Co3 Pd1 (P-3m1, trigonal), -1.5% [0001] uniaxial strain by DFT (PBEsol) → max. atomic spin moment m_s 1.919 Bohr magnetons, strain energy per atom 2.863 meV per atom, uniaxial tensile stress (negative in compression) -5.138 GPa